formula; functional; remark; 0 K thermochemical threshold energy [eV]
gas-phase electron–SeHBr collision process yielding the SeBr⁺ fragment ion, a neutral H atom and 2 free electrons; B2GP-PLYP-D3(BJ)//ωB97X-D3(BJ); not checked against measurements; 11.93
gas-phase ion-pair formation e⁻ + Se(SMe)2 → Se(SMe)⁺ + SMe⁻ + e⁻; B2GP-PLYP-D3(BJ)//ωB97X-D3(BJ); not checked against measurements; 8.80